r2SCAN+rVV10 gives a free-standing (101) film of 12 cation layers cut from polar orthorhombic (Pca21) HfO2 (polar axis c, with 1 × (F⁻ added on the positive face and O replaced by F on the negative face) per 36 Å² cell) (remark: not checked against measurements; the k-mesh can miss a band edge) an electron affinity from the bulk CBM at the positive polar surface of 2.16 eV and a depth of the bulk conduction band minimum below the vacuum level of the negative polar face of 2.57 eV.

HSE06 on r2SCAN+rVV10 geometries predicts that a freestanding Hf₀.₅Zr₀.₅O₂ membrane with (011) faces and 8 cation layers, derived from the monoclinic P21/c polymorph (alternate-plane Hf/Zr ordering, ε_biaxial = -3%, bare surfaces) (remark: not checked against measurements; the k-mesh can miss a band edge) has an EA (bulk band edge, higher-vacuum-level surface) of 2.71 eV and an electron affinity from the bulk CBM at the surface with the lower vacuum level of 2.61 eV.